{"formula": "clean Ru(0001) surface", "case": "tetrakis(dimethylamido)hafnium adsorbed on a full inhibitor layer of 1,2,4-triazole (bound by triazole → C2H3N3*; 3.8 per nm²), less one molecule per cell,, 10 Pa gas pressure, 1.57 nm² cell", "xc": "transition-state theory on r²SCAN+rVV10", "remark": "not checked against measurements; it binds more strongly between the inhibitors; with estimated vibrations", "log10 of the equilibrium fractional coverage by the intact molecule, ignoring reactions (250 °C)": -5.9}
{"formula": "bare Co(0001)", "case": "bis(cyclopentadienyl)cobalt adsorbed, 0.84 nm² cell, gas at 10 Pa", "xc": "transition-state theory on r²SCAN+rVV10", "remark": "crowded by its periodic images; the adsorbed molecule has a nearly broken bond", "log10 of the equilibrium fractional coverage by the intact molecule, ignoring reactions (250 °C)": 0.0}
{"formula": "clean W(110) surface", "case": "MoCl5 adsorbed on a full inhibitor layer of benzotriazole (bound by benzotriazole → C6H5N3*; 2.0 per nm²), 10 Pa gas pressure, 1.48 nm² cell", "xc": "transition-state theory on r²SCAN+rVV10", "remark": "not checked against measurements; with estimated vibrations", "log10 of the equilibrium fractional coverage by the intact molecule, ignoring reactions (400 °C)": 0.0}
{"formula": "hydroxylated m-ZrO2(-111) slab carrying 4.5 bridging OH per nm²", "case": "butanal adsorbed, 10 Pa gas pressure, 1.33 nm² cell", "xc": "transition-state theory on HSE06-D3(BJ)//r²SCAN+rVV10", "remark": "not checked against measurements; includes a rearrangement of the surface", "log10 of the equilibrium fractional coverage by the intact molecule, ignoring reactions (250 °C)": -2.8}
{"formula": "amorphous Al2O3 with 7.2 OH/nm²", "case": "bis(tert-butylimido)bis(dimethylamido)molybdenum adsorbed on a full inhibitor layer of acetylacetone (enol) (bound by Hacac + OH* → C5H7O2* + H2O; 3.6 per nm²), 10 Pa gas pressure, 1.11 nm² cell", "xc": "transition-state theory on rev-vdW-DF2//r²SCAN+rVV10", "remark": "not checked against measurements; crowded by its periodic images; one patch of a glass that a learned potential made; the slab has a lower form; with estimated vibrations", "log10 of the equilibrium fractional coverage by the intact molecule, ignoring reactions (250 °C)": -9.4}
{"formula": "clean Cu(111) surface", "case": "HfCl4 adsorbed on a full inhibitor layer of trichloro(propyl)silane (bound by Si(nPr)Cl3 → SiC3H7Cl2* + Cl*; 2.0 per nm²), 10 Pa gas pressure, 1.48 nm² cell", "xc": "transition-state theory on rev-vdW-DF2//r²SCAN+rVV10", "remark": "not checked against measurements; the adsorbed precursor has a lower state, perhaps behind a barrier; with estimated vibrations", "log10 of the equilibrium fractional coverage by the intact molecule, ignoring reactions (250 °C)": -9.6}
{"formula": "β-Si3N4(0001) (surface coverage per nm²: 6.0 Cl, 6.0 NH)", "case": "butanethiol adsorbed, 10 Pa gas pressure, 1.50 nm² cell", "xc": "transition-state theory on r²SCAN+rVV10", "remark": "not checked against measurements", "log10 of the equilibrium fractional coverage by the intact molecule, ignoring reactions (250 °C)": -9.6}
{"formula": "amorphous SiO2 with 4.1 OH per nm²", "case": "H2 adsorbed on a full inhibitor layer of benzotriazole (bound by benzotriazole + OH* → C6H4N3* + H2O; 2.1 per nm²), 1.45 nm² cell, gas at 10 Pa", "xc": "transition-state theory on optB88-vdW//r²SCAN+rVV10", "remark": "r2SCAN+rVV10 missed its lab check on layers' densities and losses; one patch of a glass that a learned potential made; the slab has a lower form", "log10 of the equilibrium fractional coverage by the intact molecule, ignoring reactions (250 °C)": -6.5}
{"formula": "clean TiN(100) surface", "case": "RuO4 adsorbed on a full inhibitor layer of butylphosphonic acid (bound by BuPO3H2 → PC4H10O3* + ½ H2; 5.6 per nm²), 10 Pa gas pressure, 1.78 nm² cell", "xc": "transition-state theory on rev-vdW-DF2//r²SCAN+rVV10", "remark": "not checked against measurements; its electronic state is in doubt; the adsorbed precursor is ionized, so this holds only at about one per cell; with estimated vibrations", "log10 of the equilibrium fractional coverage by the intact molecule, ignoring reactions (250 °C)": -5.9}
{"formula": "amorphous HfO2 with 6.7 OH/nm²", "case": "CF3C2H4SH adsorbed, 10 Pa gas pressure, 1.19 nm² cell", "xc": "transition-state theory on optB88-vdW//r²SCAN+rVV10", "remark": "not checked against measurements; one patch of a glass that a learned potential made", "log10 of the equilibrium fractional coverage by the intact molecule, ignoring reactions (250 °C)": -4.1}
{"formula": "clean Mo(110) surface", "case": "Mo(CO)6 adsorbed on a full inhibitor layer of benzotriazole (bound by benzotriazole → C6H5N3*; 2.0 per nm²), 10 Pa gas pressure, 1.54 nm² cell", "xc": "transition-state theory on r²SCAN+rVV10", "remark": "not checked against measurements; with estimated vibrations", "log10 of the equilibrium fractional coverage by the intact molecule, ignoring reactions (250 °C)": -7.3}